Simulation summary

r2SCAN run on Li2BeS2 in Ibam finished: shear modulus G = 26 GPa, elastic modulus (E) = 65 GPa